First-principles data

CuYbPbSe3 in No. 62 | r2SCAN | mean atomic volume: 24.2 A^3/atom
Sn5Te7 in No. 12 | r2SCAN+rVV10 | mean atomic volume: 32.5 A^3/atom